DFT results

Calculations on TiOs2Si2 in I4/mmm with r²SCAN yield a ρ of 11.51 g cm⁻³, a cohesive energy of 6.53 eV per atom and a density of states at the Fermi level of 0.309 per eV per atom.

Calculations on Ba5Ta2O10 in Cm with r²SCAN yield a magnetic moment per atom of 0.00 μB/atom.

Calculations on hexagonal ThPd3 in P6_3/mmc, hexagonal with r²SCAN yield an E_f of -0.94 eV per atom.

With r²SCAN+D4, we obtain for monoclinic ThTeCl2 in P2_1/m, monoclinic an E_f of -2.12 eV per atom.

With r²SCAN, we obtain for the (210) surface of HfIrSi in Pnma a workfunction of 4.45 eV.

Calculations on Ga-doped Ge (10^20.22 cm⁻³) grown at 900 °C with HSE (25% exact exchange in Si, 33% in Ge) defect energies with mass action (remark: in holes, at the solubility limit) yield a log10 of the doping limit in cm⁻³ of 20.72.

Calculations on monoclinic La2MgZrO6 in P2_1/c, monoclinic with r²SCAN yield a calculated smallest direct gap of 4.80 eV.

With r²SCAN+rVV10, we obtain for cubic Lu2Y6N7 in Fm-3m, cubic a magnetic moment per atom of 0.00 μB/atom.